Calculated properties

DFT (r2SCAN) run on a-InGaZnO4 (cooling rate 3 K/ps), O atom (bonded to 1 In, 1 Ga and 2 Zn; 2.50 Å from the defect) at an O vacancy holding one H (charge +1; as H on metal; the missing O was bonded to 2 Ga and 1 Zn; nearest metals Ga at 1.7 Å, Zn at 1.8 Å, Ga at 2.1 Å, Zn at 3.6 Å and In at 3.6 Å) (remark: such values missed their lab check; a learned potential made the glass; includes a lasting rearrangement of the glass) finished: nuclear quadrupole coupling constant C_Q of ¹⁷O = -3.65 MHz, asymmetry parameter of the nuclear quadrupole interaction = 0.52